{"compound": "CuSnSeF", "space_group": "P4/nmm", "method": "HSE06", "calculated bandgap [eV]": 1.26}
{"compound": "Mg2Pd8In", "space_group": "C2/m, #12", "method": "r²SCAN", "Mg-site Vzz [×10²¹ V/m²]": -0.34, "EFG asymmetry (Mg)": 0.28, "absolute value of the nuclear quadrupole coupling constant of magnesium [MHz]": 1.65, "highest Mg NQR frequency [MHz]": 0.487, "In-site Vzz [×10²¹ V/m²]": -3.26, "EFG asymmetry (In)": 0.97}
{"compound": "Pd12CuZn3", "space_group": "P4/mmm, #123", "method": "r²SCAN", "N(EF) [per eV per atom]": 1.00}
{"compound": "La4MgFe", "space_group": "Immm", "method": "r²SCAN", "ρ × λ (worst axis) [×10⁻¹⁶ Ω m²]": 35.9, "spin polarization of the current [%]": 11}
{"compound": "AuZnGa", "space_group": "F-43m, #216", "method": "r²SCAN", "average Bader volume of Au [Å³]": 24.5, "average Bader volume of Zn [Å³]": 14.4, "average Bader volume of Ga [Å³]": 16.1}
{"compound": "KLiPuSe3", "space_group": "Cmcm", "method": "r2SCAN+rVV10", "absolute value of the nuclear quadrupole coupling constant of lithium [MHz]": 0.046, "highest Li NQR frequency [MHz]": 0.025}
{"compound": "bismuth tellurium iodide (BiTeI)", "space_group": "P63mc, #186", "method": "r2SCAN+rVV10", "nearest-neighbour bond length d(Bi–Te) [Å]": 3.04, "nearest-neighbour bond length d(Bi–I) [Å]": 3.28}
{"compound": "GaSn", "space_group": "Pmmn, #59", "method": "r²SCAN", "volume-normalized absorption cross section of a small nanosphere in water (400–700 nm) [μm²/μm³]": 4.4, "volume-normalized absorption cross section of a small nanosphere in water (700–1350 nm) [μm²/μm³]": 1.4}